PBEsol on HSE06 geometries run on hexagonal GeO₂, Ge-site Al, charge +1, spin 1, about C2 symmetry, nucleus: Ge with 4 O at 1.71 to 1.86 Å, 1.86 Å from the atom with the most spin, mean of 2 alike (remark: the isotropic part lacks core polarization) finished: isotropic hyperfine coupling A_iso of the ⁷³Ge nucleus = 5.72 MHz, ⁷³Ge anisotropic hf coupling A_aniso (A∥ = A_iso + 2A_aniso) = 0.14 MHz